Calculated properties

We ran PET-MAD-S 1.6 (machine-learned potential) on C7Hf2NbTa4 (space group #107) and found that its formation enthalpy is -0.85 eV atom⁻¹.
We ran PBEsol on Ga2Ni4Sr (space group #140) and found that its formation enthalpy is -0.33 eV atom⁻¹.
When Zr5GaCdIn (space group Ima2) is calculated with r2SCAN, the formation enthalpy is -0.34 eV atom⁻¹.
When NiPt2Ta (space group #59) is calculated with PBEsol, the formation enthalpy is -0.69 eV atom⁻¹.